Simulation summary

Formula  Case  Method  Remark  Result
(101) face of low cristobalite (SiO2) bearing 4.9 F atoms per nm²  etch step (*O)2SiF2 + HF(g) + NH3(g) → (*O)SiF3 + *OH + NH3(g) (HF breaking the Si-O back bond, with NH3 as the proton's relay; once the site has reacted with 1 HF), lateral cell size: 1.63 nm²  r²SCAN+rVV10  the saddle covers only a later part of the step; so low a frequency is only rough  lower limit of the transition-state imaginary vibrational frequency 190 cm⁻¹
Si(100)-(2×1) with mixed OH/H termination, one OH and one H on every dimer, all OH on a common side of the row  etch step (*Si)2(*SiH)Si(OH) + HF(g) + HF(g) → (*Si)2(*SiH)SiF + HF(g) + H2O(g) (HF replacing OH, with a second HF as the proton's relay), in-plane supercell area: 1.18 nm2  r²SCAN+rVV10  the saddle covers only a later part of the step  lower limit of the imaginary vibrational frequency at the transition state 70 cm⁻¹